Computed values

reconstructed fluorinated wurtzite ZnO(101̄0) surface bearing F, after replacement of 3.0 O atoms per nm² with 2 F each, in-plane supercell area: 1.34 nm2
functional: r2SCAN+rVV10
remark: a rebuilt layer, which a real surface needn't reach; from a provisional projection
mean ICOHP per F–Zn bond for added F coordinated to 4 Zn and lying more than 0.6 Å below at least one of them: -0.85 eV
average ICOBI(F–Zn) (added F bound to 4 Zn, one or more of which sit over 0.6 Å above it): 0.09